gaseous Zn(SiCl3)Cl, name: chloro(trichlorosilyl)zinc by binary-encounter-Bethe (BEB) theory on G0W0 levels//ωB97X-D3(BJ) (remark: not checked against measurements) => electron-impact ionization rate constant (Maxwellian EEDF, T_e = 2 eV) 3.3e-16 m³/s, electron-impact ionization rate constant (Maxwellian EEDF, T_e = 3 eV) 3.3e-15 m³/s, electron-impact ionization rate constant (Maxwellian EEDF, T_e = 5 eV) 2.4e-14 m³/s, electron-impact ionization rate constant (Maxwellian EEDF, T_e = 10 eV) 1.3e-13 m³/s
gaseous SiMe2(NCO), name: (isocyanato)dimethylsilicon by binary-encounter-Bethe (BEB) theory on G0W0 levels//ωB97X-D3(BJ) (remark: not checked against measurements) => electron-impact ionization rate constant (Maxwellian EEDF, T_e = 2 eV) 4.1e-16 m³/s, electron-impact ionization rate constant (Maxwellian EEDF, T_e = 3 eV) 2.9e-15 m³/s, electron-impact ionization rate constant (Maxwellian EEDF, T_e = 5 eV) 1.8e-14 m³/s, electron-impact ionization rate constant (Maxwellian EEDF, T_e = 10 eV) 9.6e-14 m³/s
gaseous NiCl2(thf), name: dichloro(tetrahydrofuran)nickel by binary-encounter-Bethe (BEB) theory on G0W0 levels//ωB97X-D3(BJ) (remark: not checked against measurements) => electron-impact ionization rate constant (Maxwellian EEDF, T_e = 2 eV) 3.9e-16 m³/s, electron-impact ionization rate constant (Maxwellian EEDF, T_e = 3 eV) 3.6e-15 m³/s, electron-impact ionization rate constant (Maxwellian EEDF, T_e = 5 eV) 2.5e-14 m³/s, electron-impact ionization rate constant (Maxwellian EEDF, T_e = 10 eV) 1.4e-13 m³/s
gaseous VF, name: vanadium monofluoride by binary-encounter-Bethe (BEB) theory on G0W0 levels//ωB97X-D3(BJ) (remark: not checked against measurements) => electron-impact ionization rate constant (Maxwellian EEDF, T_e = 2 eV) 5.4e-16 m³/s, electron-impact ionization rate constant (Maxwellian EEDF, T_e = 3 eV) 2.8e-15 m³/s, electron-impact ionization rate constant (Maxwellian EEDF, T_e = 5 eV) 1.2e-14 m³/s, electron-impact ionization rate constant (Maxwellian EEDF, T_e = 10 eV) 4.8e-14 m³/s